DFT results

With rev-vdW-DF2, we obtain for the band of the antisymmetric Ga-C stretch of CH3 bonded to Ga (2 modes per cell) at the reacting site after the step Hf-O-H* + GaMe3 → Hf-O-GaMe2* + CH4 (earlier: HfCl4 binds at O-H and loses Cl as HCl, then H2O replaces the grafted group's Cl with OH, releasing HCl (three times)) on α-cristobalite SiO2(101) with 4.9 single silanols per nm² (1.6 nm² cell) (remark: such values missed their lab check in r2SCAN+rVV10; the product may have lower forms; less sure, as it couples to atoms that were held) an intensity-weighted harmonic frequency ΣI_iω_i/ΣI_i of 592 1/cm. With hybrid DFT (HSE06), we obtain for Y on Hf's site next to interstitial H in HfO2 (Pca21) (in its lowest form at each charge) (remark: not checked against measurements) a (0/2-) level relative to the valence band maximum of 4.08 eV, a pressure derivative of the (0/-2) level position above the valence-band maximum of 6 meV/GPa and a pressure coefficient of E_C − ε(0/-2) of 3 meV/GPa. With RPBE on rescaled r2SCAN geometries, we obtain for one S atom captured by the Si monovacancy in IrSi (Pnma, No. 62) (S next to 6 Ir and 2 Si) (remark: not checked against measurements) a binding energy E_b between the vacancy and the S interstitial (zero-point vibrations omitted, positive if binding is favourable) of 4.12 eV and a S–vacancy binding energy (relative to interstitial S, positive for attraction, with r2SCAN ZPE correction) of 4.15 eV. With LAK on r2SCAN geometries, we obtain for an In atom (neighbours O at 2.05, 2.06, 2.10, 2.18 and 2.27 Å; nearest metal Ga at 3.25 Å; 2.58 Å from the defect) at interstitial H (charge +1; as a hydroxyl; nearest metals Ga at 2.4 Å, In at 2.6 Å, Ga at 3.1 Å, Ga at 3.2 Å and In at 3.2 Å) in non-crystalline In-Ga oxide of metal composition In:Ga = 1:2 (remark: such values missed their lab check, which had only other elements; a learned potential made the glass; includes a lasting rearrangement of the glass) a C_Q (e²qQ/h) of ¹¹⁵In of 215 MHz and a η (EFG) of 0.42. With DFT (r2SCAN), we obtain for the recoil ejection of Cl from the surface of initially bare cubic TaN(100), then modified (added Cl: 1.3 per nm²) (kick along the outward normal to the Cl atom, which has 1 Cl-Ta bond to the surface and is outermost, 0.77 nm² cell at 0 K) an initial length of the Cl–Ta bond to the surface of 2.42 Å, a q_Bader of the kicked Cl (before the kick) of -0.68 e and a mean Bader charge on the bonded Ta neighbors before the kick of 2.10 e. With B3LYP-D4/C-PCM, we obtain for the second intermediate in the aqueous cleavage of the Si-O bond of SiF3-OTi(OH)3 (a cluster model of a silicate of Ti) by OH⁻ (3 further explicit waters, etchant at 1 mol/L, associative path; at this point: adduct) a silicon–oxygen separation along the bond to the leaving group of 1.747 Å. With RPBE//rev-vdW-DF2, we obtain for SiH3 adsorbed on Si-terminated MnP-type RhSi(011) (axes b < a < c) precovered with 4.4 CH2CHCH2 per nm² (1.58 nm² cell) (remark: the same calculation in rev-vdW-DF2 missed its lab check on clean surfaces; an adsorbed state may be short-lived) a ΔΔE_ads vs. clean surface (positive = weaker binding) of 0.86 eV. Calculations on Sc on the Hf site next to W on the Hf site (Sc_Hf–W_Hf) in ordered Hf0.5Zr0.5O2 (Pc, No. 7) (polar orthorhombic phase, Hf and Zr in alternate (001) planes, charge 0, spin 1/2, about C1 symmetry, nucleus: Zr with 7 O at 2.03 to 2.25 Å, 3.47 Å from the atom with the most spin) with r2SCAN on HSE06 geometries (remark: hardly checked against measurements for such a metal; the isotropic part is numerically unsure by about 3 MHz; the isotropic part lacks core polarization; in a test radical the isotropic part was over 25% off the all-electron value) yield a ⁹¹Zr isotropic hyperfine coupling constant of -10.8 MHz. Calculations on a Si atom (bonded to 3 N at 1.73 to 1.78 Å and 1 Si at 2.44 Å; 1.4 Å from the defect's centre; 4.8 Å into the amorphous Si3N4 from the interface at the N face (000-1) of Al0.25Ga0.75N) at an N vacancy (charge +1; 5.3 Å into the amorphous Si3N4 from the interface at the N face (000-1) of Al0.25Ga0.75N) in a stack of Al0.25Ga0.75N capped with Si3N4 on its polar surfaces with HSE06 ΔSCF (remark: atoms' shifts narrowly missed their lab check; one small model of the interface; includes a wider rearrangement of the stack; the frozen core made Si's shifts 12% too large in test molecules) yield a Si 2p CLS vs. mean BE inside defect-free a-Si3N4 of -0.61 eV. With harmonic transition-state theory on RPBE//rev-vdW-DF2, we obtain for the reaction SiN(CH3)2* → N(CH3)2* + Si* on Ru/Si-terminated CsCl-type RuSi(110) precovered with 6.2 C per nm² (0.97 nm² cell) (remark: the surface itself rearranges; the saddle has no imaginary mode on a rigid slab; the layer rearranges into a higher form than its reference, and a lower one may exist; may include a further rebuilding of the surface; the barrier may be too low, as DFT didn't follow the whole path; the saddle is mainly another motion than the bond's breaking) a log10(k_rev/s⁻¹) at 300 °C, per site at unit coverages of 1.5. With DFT (r2SCAN), we obtain for P on Si's site with added H near the interface of nitrided SiO2 on the polar faces of 4H-SiC (3.3 Å into the 4H-SiC from interface 1, the Si face, (0001), of 4H-SiC against nitrided SiO2) (remark: one site in one model; the passivant doesn't stay bonded at the defect; not checked against measurements) a binding energy of H (positive for bound) referenced to the H interstitial 4.9 Å deep in 4H-SiC, E_F at midgap of 4H-SiC of 1.01 eV and a ΔE_b (positive if bound) with respect to H_i 4.9 Å deep in the 4H-SiC, E_F = E_CBM(4H-SiC) of 1.12 eV. Calculations on the reaction WCp2* + H* → W(Cp)* + CpH* on W(110) with harmonic transition-state theory on optB88-vdW//rev-vdW-DF2 (remark: the same calculation in rev-vdW-DF2 missed its lab check on barriers; an adsorbate's ring lies on the surface, and has nearly left its metal; the saddle is only one stage's, and another may be higher; DFT didn't follow the whole path) yield a lg(k_f/s⁻¹) at 200 °C, site-normalised, unit coverages of -7.6, a lg(k_f/s⁻¹) at 300 °C, site-normalised, unit coverages of -4.1 and a lg(k_f/s⁻¹) at 400 °C, site-normalised, unit coverages of -1.6. Calculations on the elementary step SiF* + H* → HF* + Si* on CoSi2(110) with mixed Co/Si termination with r2SCAN+rVV10//rev-vdW-DF2 (remark: the same calculation in rev-vdW-DF2 missed its lab check) yield an E_a relative to separately adsorbed reactants of 2.59 eV. Calculations on one Ti adatom at the A step of Ir(111), the step with a square microfacet with r2SCAN+rVV10 yield an adsorption energy difference between the foot of the step and the terrace (step minus terrace, negative if the step is favored) of -1.240 eV. Calculations on B on the C site next to Ge on the Si site (B_C–Ge_Si) in 4H-SiC (4H polytype, charge 0, spin 1/2, on the hexagonal site of Si and the quasi-cubic site of C, about C1 symmetry, nucleus: C with 3 Si at 1.88 to 1.89 Å and 1 Ge at 1.99 Å, 3.16 Å from the atom with the most spin) with PBEsol on HSE06 geometries yield an isotropic HFCC for ¹³C of 8.70 MHz, a ¹³C anisotropic hyperfine parameter b (A∥ = a + 2b) of 10.1 MHz and a ∫(ρ↑ − ρ↓) dV over the atom's Voronoi cell of 0.096 electrons. Calculations on In_3 on clean TiC(100) (lowest heaped or upright form) with r2SCAN+rVV10 yield a shortest In-In distance in the cluster of 2.98 Å, a d_min to surface C of 2.24 Å, a total Bader charge of the cluster of 0.54 e, a μ_spin(cluster), Hirshfeld of 0.5 μ_B and a cluster adhesion energy referenced to the unrelaxed gas-phase cluster in its supported shape (positive means bound) of 3.61 eV.